compound & space group & method & remark & energy of mixing from TaPt8 and TaAg8 in the I4/mmm structure [meV/atom] \\
\hline
Pt3Ag5Ta & Imm2 & PET-OMAD-S (machine-learned potential) & doubtful: the cell and its end members may not have kept one structure & -65.79 \\